formula  case  theory  remark  total-energy change on adsorption per HF added to the pristine slab (negative if stabilizing) [eV]
freestanding (011)-oriented ZrO2 thin film 8 cation layers thick, cut from the ferroelectric orthorhombic Pca2_1 phase  polar axis along c, 3 HF adsorbed on each surface per 38 Å² cell  one-shot HSE06 on r2SCAN+rVV10 orbitals and geometries  not checked against measurements; includes the effect of the field from its faces' net charge; rough, as the bare film leaves this phase  -1.493